DFT results

r²SCAN predicts that Hf3N in R-3c has a net spin moment of 0.00 Bohr magnetons per atom.
HSE gives Y2TeSe2 in Immm a calculated bandgap of 2.21 eV.